Simulation summary

O$_4$VW in Cmmm
functional: MACE-MPA-0 (machine-learned potential)
remark: doubtful: it relaxed to a cell whose proportions differ from the given one's by over 8%
volume per atom: 11.5 Å^3/atom

AgNiAl in I4mm
functional: PBE
volume per atom: 14.2 Å^3/atom

Al$_2$AsP in P$\bar{4}$m2
functional: GFN1-xTB (tight binding)
volume per atom: 21.4 Å^3/atom

CaHfO$_6$PbTi in Pm
functional: MACE-MPA-0 (machine-learned potential)
volume per atom: 13.5 Å^3/atom